{"compound": "Y2ScSi6", "space_group": "P6/mmm", "method": "PET-OMAD-S (machine-learned potential)", "volume [Å³/atom]": 17.9}
{"compound": "Al3GaGeAs2Se", "space_group": "Cm", "method": "DFT-PBEsol", "volume [Å³/atom]": 23.2}
{"compound": "In3B2As5", "space_group": "Imm2", "method": "HSEsol", "volume [Å³/atom]": 21.0}
{"compound": "SrMgAgZn", "space_group": "R3m", "method": "DFT-PBEsol", "volume [Å³/atom]": 25.1}